First-principles data

Au4InSn5 in C2/m, No. 12, lithium replacing gold (Li_Au) (next to 2 In and 4 Sn), 1 out of 20
functional: r²SCAN
energy of substitution: 0.1 eV

Sc6Ag5Cu in Immm, No. 71, neutral missing scandium atom (v_Sc) (next to 6 Ag, 2 Cu and 6 Sc), supercell size: 24 atoms, reference: pure elements
functional: HSE06
remark: doubtful: it includes the strain energy of another functional's geometry
E_f: 1.7 eV

ordered Mg0.25Hg0.5Zn0.25Te in P3m1, No. 156, gold replacing zinc (Au_Zn), 1 out of 4
functional: LDA
remark: doubtful: it includes the strain energy of another functional's geometry
energy of substitution: 1.2 eV

Co4Al5Si(010) surface in C2/m, No. 12, 4.0-Å-thick slab
functional: PBEsol
surface energy σ: 2.0 J m⁻²